Calculated properties

| crystal | symmetry | method | CIELAB lightness | color coordinate a* | CIELAB yellow-blue coordinate b* | CIE 1976 a,b chroma |
|---|---|---|---|---|---|---|
| orthorhombic Pd2Y5Te2 | Cmce, No. 64 | r²SCAN+rVV10 | 65 | 15 | 3 | 16 |
| orthorhombic RuMnLa | Imma, No. 74 | r2SCAN | 78 | 2 | 0.00 | 2 |
| orthorhombic ZnSrP2 | Pnma, No. 62 | r2SCAN | 63 | 0.00 | -3 | 3 |
| tetragonal AgMg4Sr5 | P4/mmm, No. 123 | r2SCAN | 79 | -7 | -5 | 8 |
| rhombohedral Ni2TiZr | R-3m, No. 166 | r2SCAN | 78 | -1 | 6 | 6 |
| orthorhombic Rh2Y3Ge7 | Cmmm, No. 65 | r2SCAN | 79 | 0.00 | 0.00 | 0.00 |
| rhombohedral FeCoN2 | R3m, No. 160 | r2SCAN | 79 | 0.00 | 3 | 3 |
| YPdPt2Si2 | P-3m1 | r2SCAN | 80 | 1 | 16 | 16 |
| orthorhombic IrSr2Ge | Amm2, No. 38 | r2SCAN | 76 | 4 | -1 | 4 |
| tetragonal Ni9Ti2Ge | P4/mmm, No. 123 | r2SCAN | 83 | 1 | 0.00 | 1 |
| orthorhombic SnNiMg | Pnma, No. 62 | r2SCAN | 71 | 7 | 1 | 7 |
| monoclinic Ru2Tm5 | C2/c, No. 15 | r2SCAN | 78 | 0.00 | -1 | 1 |
| tetragonal Co4Hf4Si7 | I4/mmm, No. 139 | r2SCAN | 73 | 1 | 0.00 | 1 |
| orthorhombic ZnCu5Pt2 | Pbam, No. 55 | r2SCAN | 84 | 2 | 4 | 5 |
| BaSr2CaNi | P4/mmm | r2SCAN | 76 | 1 | -4 | 4 |
| Ba3Pt2Zn4 | C2/m | r2SCAN | 77 | 3 | 8 | 9 |
| orthorhombic AlGaPtRu | Pmmm, No. 47 | r2SCAN | 75 | -3 | 5 | 6 |
| monoclinic SnGaRu2La2 | Cm, No. 8 | r2SCAN | 77 | -3 | 7 | 7 |
| cubic InNaGe | F-43m, No. 216 | r2SCAN | 71 | 5 | -12 | 13 |
| CaAc2Si2 | P4/mbm | r2SCAN | 76 | 3 | 6 | 7 |
| tetragonal Ru2VTa3 | P4/mmm, No. 123 | r2SCAN | 79 | 1 | 2 | 2 |
| TiTaCo2 | P4/mmm | r2SCAN | 75 | 1 | -2 | 2 |
| monoclinic Pd2Mg3Y2 | C2/m, No. 12 | r2SCAN | 83 | -1 | 8 | 8 |
| tetragonal PdRu4Zr5 | P4/mmm, No. 123 | r2SCAN | 75 | 2 | 3 | 4 |